At the DFT (r2SCAN) level, HfV6Sn2Ge4 in P6/mmm shows a formation energy from the elements of -0.38 eV/atom. According to DFT (r2SCAN), CaZn2 in Imma has a formation energy from the elements of -0.32 eV/atom. As measured, CaZn2 (Imma) has a formation enthalpy of -22.5 kcal/mol, or -0.325 eV/atom (298 K). According to DFT-PBEsol, RuB3 in P-6m2 has a formation energy from the elements of -0.19 eV/atom. According to DFT-PBEsol, PaCuGe in P63/mmc has a formation energy from the elements of -0.39 eV/atom.